Calculations on MnKCs2F6 in No. 139 with r²SCAN+U yield a mean Mn spin moment together with the spin it induces in its surroundings of 4 Bohr magnetons.
With r2SCAN, we obtain for LiEu2Ge3 in Pnnm an unscreened free-carrier plasma energy ħω_p of 1.49 eV, a smallest principal Drude plasma energy ħω_p of 0.39 eV, an energy of the lowest plasmon mode of 13.57 eV, a solar absorptance at zero transmittance of 58 %, a visible light transmittance of a 10 nm film of 33 % and a hyperbolic window width of 0.00 eV.
With r2SCAN, we obtain for Ga2Rh4Mg5 in No. 2 a hyperbolic window width of 0.00 eV and a ⟨ε2^inter⟩ (800–2500 nm) of 24.
With r2SCAN, we obtain for Sc2Au6In in C2/m a 3d-projected local density of states at the Fermi level per eV per scandium atom of 0.58, a 5d-projected local density of states at the Fermi level per eV per gold atom of 0.048, a 5s-projected local density of states at the Fermi level per eV per indium atom of 0.068 and a 5p-projected local density of states at the Fermi level per eV per indium atom of 0.36.